1. IrCuAl6 [P4/mmm, No. 123], neutral point defect Al_Ir, relative to the pure elements, supercell of 32 atoms: HSE06 (remark: doubtful: it includes the strain energy of another functional's geometry) defect formation energy 1.95 eV
2. Ta3AlB8 [P6/mmm, No. 191]: HSE06 density of states within about 0.4 eV of the Fermi level 0.215 states/eV per atom
3. TiTe [P4/nmm, No. 129]: HLE17 density of states within about 0.4 eV of the Fermi level 0.763 states/eV per atom
4. YRh3P [I4mm]: GGA-PBEsol energy of formation -0.93 eV per atom
5. Gd2ZrO5 [Cmcm, No. 63], (001) surface plane, 10.9 Å thin film: HSEsol ionization potential 4.95 eV
6. CaCu2Al2 [I4/mmm, No. 139]: SevenNet-0 (machine-learned potential) volume 17.9 Å³ per atom
7. YFeB [P4/nmm, No. 129], (100) surface plane, 8.8 Å thin film: GGA-PBEsol mean distance to the nearest neighbour 2.218 Å, distance between the film's outermost nuclei 7.011 Å, shortest distance between two atoms 1.905 Å
8. CaAl2Se4 [I422]: HSE06 calculated smallest direct gap 3.814 eV
9. Ru6Pt [C2/m, No. 12], (100) surface plane, 8.8 Å thin film: r²SCAN (remark: doubtful: it includes the strain energy of another functional's geometry) surface energy 2.82 J/m²
10. TiVO4 [Pmc21], neutral V vacancy, 24-atom cell, from the pure elements: HSE06 (remark: doubtful: it includes the strain energy of another functional's geometry) defect formation energy 8.74 eV
11. BaLa2S4 [I-42d]: HISS calculated widest gap near the Fermi level 3.392 eV, calculated gap between filled and empty levels 3.392 eV
12. La2Se2HF [P-6m2, No. 187], point defect Ti_La (next to 3 H), 1/8 substitution: LDA net spin moment of the cell 0.926 μB, largest spin moment on one atom 1.025 μB
13. Cs2SnBrI3 [Immm, No. 71], (100) surface plane, 8.6 Å thin film: HISS calculated smallest direct gap 2.026 eV
14. Ni4Co2AuIn3 [Pm, No. 6]: MACE-MPA-0 (machine-learned potential) shear modulus (Hill average) 26.84 GPa, Young's modulus (Hill average) 73.49 GPa, highest zone-centre vibration of the computed cell 230.1 cm⁻¹, Poisson's ratio (Hill average) 0.369, longitudinal speed of sound in a polycrystal 3.732 km/s, transverse speed of sound in a polycrystal 1.701 km/s
15. TiSn4Se10, sheet: HISS calculated widest gap near the Fermi level 1.049 eV, calculated gap between filled and empty levels 1.049 eV
16. NbMoW4CN5 [Pm, No. 6]: PET-MAD-S 1.6 (machine-learned potential) volume 10.3 Å³ per atom
17. Cu8LiZn5 [C2/m, No. 12]: r²SCAN volume 12.2 Å³ per atom
18. CoPt4Zn [P4/mmm, No. 123], (110) surface plane, 7.7 Å thin film: TASK density of states within about 0.2 eV of the Fermi level 0.697 states/eV per atom, spin polarisation near the Fermi level -33.02 %, largest spin moment on one atom 2.381 μB
19. Au8Ag3Ga2 [Cmmm, No. 65], neutral point defect Vac_Ag (10-fold site), relative to the pure elements, supercell of 26 atoms: SG4 (remark: doubtful: it includes the strain energy of another functional's geometry) defect formation energy 0.93 eV
20. Cu6ZnGa [P-6m2], neutral H interstitial, 24-atom cell, from the pure elements: r²SCAN defect formation energy 0.91 eV
21. TiCoSi4 [R-3m, No. 166], (11-20) surface plane, 9.0 Å thin film: SCAN+rVV10 (remark: doubtful: it includes the strain energy of another functional's geometry) surface energy 2.06 J/m²
22. ordered Sc0.125In0.125Al0.75N [P3m1, No. 156], neutral point defect Vac_Al (site 3 of 6), 48-atom host supercell: r²SCAN calculated widest gap near the Fermi level 0.839 eV, calculated gap between filled and empty levels 0.144 eV
23. Sc4Ga2O, (100)-oriented film, ~8 Å thick, indexed on the ordered crystal's axes, outermost Sc replaced by Lu: HSE06 calculated band gap 0.00 eV
24. Pb3CdSn2Se6 [P1, No. 1]: HSE06 lattice constant a 4.277 Å, lattice constant b 7.450 Å, lattice constant c 11.37 Å
25. SrAuCuGe2 [I-4m2, No. 119], (100) surface plane, 6.5 Å thin film: LDA density of states within about 0.2 eV of the Fermi level 0.486 states/eV per atom
26. ZnVO3 [Pnma, No. 62], (100) surface plane, 7.7 Å thin film: GGA-PBEsol work function 4.38 eV
27. TiNbMo2N4 [P-6m2], (11-20) surface, 5.7 Å film: vdW-DF-cx (remark: doubtful: it includes the strain energy of another functional's geometry) surface energy 3.01 J/m²
28. TiP2O6F2 [P-3m1, No. 164], 2D sheet, 1-layer slab: r²SCAN mean electron mass 1.04 electron masses
29. HfZrCS [P-3m1, No. 164], neutral point defect Vac_S, relative to the pure elements, supercell of 32 atoms: r²SCAN defect formation energy 4.53 eV
30. HfZr3Sb2As2 [P3m1], Bi substituting for As (next to 6 Zr), 1 in 8: r²SCAN lattice constant a 3.966 Å, lattice constant c 13.31 Å, mean distance from the doped site to its 6 nearest neighbours 2.892 Å, change in volume per atom 2.006 %
31. Y4SnTe4 [C2/m, No. 12]: r2SCAN+SOC calculated band gap 0.00 eV
32. ordered Ba0.5Ca0.5As0.5P0.5 [P3m1, No. 156]: RPA@r2SCAN energy of mixing from BaCaAs2 and BaCaP2 in the P-6m2 structure 8.630 meV/atom